Simulation summary

According to vdW-DF-C09, barium calcium oxide (Ba₅CaO₆) (space group C2/m) (remark: doubtful: it includes the strain energy of another functional's geometry) has an E_form of -3.02 eV atom⁻¹. At the DFT-PBEsol level, ThNp3O4Se4 (space group I4mm) shows an E_form of -2.31 eV atom⁻¹. According to DFT-r2SCAN, Mg₂Cd₃S₄Se (space group R3m) has an E_form of -1.13 eV atom⁻¹. At the DFT-r2SCAN level, Cd₄SeTe₃ (space group Amm2) shows an E_form of -0.60 eV atom⁻¹. According to DFT-r2SCAN, Fr₄K₂ICl₅ (space group P-3m1) has an E_form of -2.10 eV atom⁻¹. According to DFT-PBEsol, Ge₃Si₁₁ (space group Cm) has an E_form of 0.01 eV atom⁻¹. According to optB86b-vdW, the Ir-In compound Ir₂In₃ (space group P-3m1) (remark: doubtful: it includes the strain energy of another functional's geometry) has an E_form of -0.10 eV atom⁻¹. According to DFT-PBEsol, calcium magnesium hafnium nitride (Ca₂MgHf₉N₃) (space group P-3m1) has an E_form of -0.53 eV atom⁻¹. According to DFT-r2SCAN, hafnium zirconium vanadium nitride (Hf₅ZrV₂N₈) (space group P4mm) (remark: doubtful: it includes the strain energy of another functional's geometry) has an E_form of -1.74 eV atom⁻¹. According to DFT-PBEsol, Ga₅N₃Se₂S (space group Pmm2) has an E_form of -0.45 eV atom⁻¹. According to MACE-MPA-0 (machine-learned potential), yttrium scandium gallium oxide (Y₂ScGa₃O₉) (space group P6₃) has an E_form of -2.88 eV atom⁻¹. According to MACE-MPA-0 (machine-learned potential), potassium sodium zinc oxide (KNaZnO₂) (space group C2/c) has an E_form of -1.47 eV atom⁻¹. According to AM05, MgRh2In (space group Cmcm) has an E_form of -0.49 eV atom⁻¹. According to r²SCAN+D3(BJ), a 2D form of lithium zinc chloride (LiZnCl₃) (space group C2/m) (1 layer) has an E_form of -1.65 eV atom⁻¹. At the SOGGA level, K2MgH3F (space group Immm) (remark: doubtful: it includes the strain energy of another functional's geometry) shows an E_form of -0.95 eV atom⁻¹. According to PET-MAD-S 1.6 (machine-learned potential), MoSiC₂ (space group R3m) has an E_form of 0.20 eV atom⁻¹. According to DFT-HSE06, RhZnSn (space group F-43m) (remark: doubtful: it includes the strain energy of another functional's geometry) has an E_form of -0.43 eV atom⁻¹. According to SCAN+rVV10, the Mg-Zn-In compound Mg₃ZnIn (space group C2/m) (remark: doubtful: it includes the strain energy of another functional's geometry) has an E_form of -0.13 eV atom⁻¹. At the PET-OMat-S (machine-learned potential) level, PtSe₂Br₂ (space group C2/m) (remark: doubtful: it includes the strain energy of another functional's geometry) shows an E_form of -0.39 eV atom⁻¹. At the BEEF-vdW level, the Y-Pd-Ga compound Y₂PdGa₂ (space group C2/m) (remark: doubtful: it includes the strain energy of another functional's geometry) shows an E_form of -0.76 eV atom⁻¹. At the PET-OMAD-S (machine-learned potential) level, Ba₃P₂S₈ (space group P-3m1) shows an E_form of -1.31 eV atom⁻¹. According to DFT-r2SCAN, the Ni-Cu-Al-In compound Ni₄Cu₄AlIn₅ (space group Amm2) has an E_form of -0.06 eV atom⁻¹. According to DFT-r2SCAN, Nb₄W₂SiGe₃ (space group Amm2) has an E_form of -0.31 eV atom⁻¹. At the DFT-r2SCAN level, cesium indium vanadium chloride (CsInVCl₆) (space group P312) (remark: not the ground state) shows an E_form of -1.74 eV atom⁻¹.